## dried amorphous SiO2, with strained, exposed Si and 1.4 free OH per nm², C atom (bonded to 3 H and C; 1.8 Å below the adsorbate-free surface's top heavy atom) of intact adsorbed Hf(MeCp)2Me(OMe), coverage 0.69 per nm²
PBEsol ΔSCF on r²SCAN+rVV10 geometries results
remark: its lab check passed, but had no case like this; one small patch, and a learned potential made the glass; the surface is metastable, as it has a lower form
core-level C 1s binding energy (from the vacuum level of the adsorbate-free surface, calibrated to one measured line): 289.76 eV